{"compound": "Ca1 Mg4 Sb4 Sr1", "space_group": "P2/m, No. 10", "method": "PBEsol+U", "effective mass of electrons [m_0]": 0.29}
{"compound": "La1 Lu1 O6 Sc2", "space_group": "P-3m1, No. 164", "system": "(0001)-plane biaxial strain: -0.5%", "method": "r2SCAN meta-GGA", "effective mass of electrons [m_0]": 0.93}
{"compound": "F2 Ge1", "space_group": "P212121, No. 19", "system": "(100)-plane biaxial strain: -4.5%", "method": "rev-vdW-DF2", "effective mass of electrons [m_0]": 0.96}
{"compound": "Hf1 La1 N1 O2", "space_group": "Pmma, No. 51", "system": "using the LaTiNO2 cell parameters", "method": "MS2", "effective mass of electrons [m_0]": 0.47}
{"compound": "cubic perovskite CsCaBr3", "space_group": "Pm-3m, No. 221", "method": "r2SCAN meta-GGA", "effective mass of electrons [m_0]": 0.35}
{"compound": "Ge1 Hf1 O4", "space_group": "Cmmm, No. 65", "system": "(001)-plane biaxial strain: +2%", "method": "DFT (PBE)", "effective mass of electrons [m_0]": 0.35}
{"compound": "Au1 I4 Li1", "space_group": "P21/c, No. 14", "method": "LAK", "effective mass of electrons [m_0]": 0.56}
{"compound": "Hf1 O4 Ti1", "space_group": "I-4m2, No. 119", "system": "(110)-plane biaxial strain: +1.5%", "method": "DFT (PBE)", "remark": "doubtful", "effective mass of electrons [m_0]": 0.87}